At the DFT-r2SCAN level, Ag3LaS3 (R-3) shows a mean on site force constant (Ag) of 36 N/m, a mean on site force constant (La) of 113 N/m and a mean on site force constant (S) of 93 N/m. According to r²SCAN+rVV10, KLiSe3Ti (C2/c) has a mean on site force constant (K) of 24 N/m, a mean on site force constant (Li) of 30 N/m, a mean on site force constant (Ti) of 193 N/m and a mean on site force constant (Se) of 102 N/m. At the DFT-r2SCAN level, H10Mg3Rb4 (Cmce) shows a mean on site force constant (Rb) of 32 N/m, a mean on site force constant (Mg) of 121 N/m and a mean on site force constant (H) of 46 N/m. According to r²SCAN+rVV10, As2Hg (P-3m1) has a mean on site force constant (Hg) of 7 N/m and a mean on site force constant (As) of 150 N/m. According to DFT-r2SCAN, F6PbTe (P21/c) has a mean on site force constant (Pb) of 95 N/m, a mean on site force constant (Te) of 476 N/m and a mean on site force constant (F) of 104 N/m. At the DFT-r2SCAN level, BaBe2O7Si2 (Pnma) shows a mean on site force constant (Ba) of 74 N/m, a mean on site force constant (Be) of 261 N/m, a mean on site force constant (Si) of 771 N/m and a mean on site force constant (O) of 340 N/m. According to r²SCAN+rVV10, CsAuO (I4/mmm) has a mean on site force constant (Cs) of 39 N/m, a mean on site force constant (Au) of 209 N/m and a mean on site force constant (O) of 181 N/m. According to DFT-r2SCAN, CoNb4Ni (I422) has a mean on site force constant (Nb) of 151 N/m, a mean on site force constant (Co) of 155 N/m and a mean on site force constant (Ni) of 182 N/m.